InCuHgSiS4 [I-4]
functional: PBEsol
formation energy: -0.3 eV/atom

BaIrNiAg [R3m]
functional: MACE-MPA-0 (machine-learned potential)
formation energy: 0.0 eV/atom

HgAl2Se2Te2 [C2]
functional: r2SCAN+rVV10
formation energy: -0.6 eV/atom

Na$_{2}$CdSnTe$_{4}$ [I-4]
functional: HSE06
formation energy: -0.6 eV/atom

Rb$_{2}$GeCl$_{5}$Br [I4mm]
functional: LAK
remark: doubtful: it includes the strain energy of another functional's geometry
formation energy: -1.6 eV/atom

LiAgLuBiTe4 [P2/m, monoclinic]
functional: MS2
remark: doubtful: it includes the strain energy of another functional's geometry
formation energy: -0.7 eV/atom

WMoN$_{2}$ [P3m1]
functional: RPA@r2SCAN
remark: doubtful: it includes the strain energy of another functional's geometry
formation energy: 0.0 eV/atom

Al$_{2}$Se$_{3}$ [I4$_{1}$md]
functional: LDA
formation energy: -0.8 eV/atom
measured: Al2Se3 (phase not stated): formation enthalpy -135 kcal/mol (298 K)